We ran PBEsol on HSE06 geometries on a complex of a H interstitial defect and Al incorporated on the Hf sublattice in o-hafnium dioxide (space group Pca21) (charge +1, spin 1/2, about C1 symmetry, nucleus: Hf with 7 O at 2.05 to 2.26 Å, 2.13 Å from the atom with the most spin) (remark: a lower, rearranged state exists; the electron may be partly the host's own; the isotropic part lacks core polarization) and found that its isotropic hyperfine coupling constant of ¹⁷⁷Hf is -10.7 MHz and its dipolar ¹⁷⁷Hf hyperfine coupling constant T (A∥ = a_iso + 2T) is -0.14 MHz.